First-principles data

PBEsol predicts that cubic TiHfAlKO6 (No. 216) (remark: without LO-TO splitting) has a top zone-centre optical mode of 880 cm^-1.
HSE06 gives Hf2Cu2AlSiAs2 (P-4m2) (remark: without LO-TO splitting) a top zone-centre optical mode of 343 cm^-1.
PET-MAD-S 1.6 (machine-learned potential) gives orthorhombic Al3GaP2Sb2 (No. 38) (remark: without LO-TO splitting) a top zone-centre optical mode of 384 cm^-1.
LDA gives tetragonal CSe2 (No. 136) (P = 2 GPa) (remark: without LO-TO splitting) a top zone-centre optical mode of 1299 cm^-1.
PBEsol gives monoclinic PtPdZr10 (No. 12) (remark: without LO-TO splitting) a top zone-centre optical mode of 207 cm^-1.
PET-OMat-S (machine-learned potential) predicts that orthorhombic Ir5Mo (No. 65) (remark: without LO-TO splitting) has a top zone-centre optical mode of 227 cm^-1.
EAM (force field) predicts that TiTa2Mo6 (P-31m) (remark: without LO-TO splitting) has a top zone-centre optical mode of 273 cm^-1.
MACE-MPA-0 (machine-learned potential) gives tetragonal SnFeTh2N2As2 (No. 115) (remark: without LO-TO splitting) a top zone-centre optical mode of 497 cm^-1.
N12 predicts that rhombohedral BaB2PbO6 (No. 148) (remark: without LO-TO splitting) has a top zone-centre optical mode of 1236 cm^-1.
PET-MAD-S 1.6 (machine-learned potential) predicts that monoclinic Al7P2Bi3Sb2 (No. 8) (remark: without LO-TO splitting) has a top zone-centre optical mode of 405 cm^-1.
PET-OMat-S (machine-learned potential) gives tetragonal Al5NiRh4 (No. 123) (remark: without LO-TO splitting) a top zone-centre optical mode of 386 cm^-1.
HSE06+D3(BJ) predicts that triclinic C6H4ClNO2 (No. 1) (P = 4 GPa) (remark: without LO-TO splitting) has a top zone-centre optical mode of 3276 cm^-1.